Calculated properties

When MoMg in Pm-3m is calculated with DFT (PBE), the calculated band-gap energy is 0.00 eV.
When WZnO3 in R-3c, no. 167 (+1.5% [11-20] uniaxial strain) is calculated with DFT (PBE), the average DOS within approximately ±0.2 eV of the Fermi level is 0.406 states/eV per atom.
We ran SevenNet-l3i5+D3(BJ) (machine-learned potential) on Ga3B3N5As in Cm, no. 8 (+1.6% [100] uniaxial strain) and found that its volume is 11.1 Å^3/atom.
We ran DFT (PBE) on NbFeBa2O6 in Amm2, no. 38 (ε_biax = -1.5% in the (001) plane) and found that its calculated band-gap energy is 0.00 eV.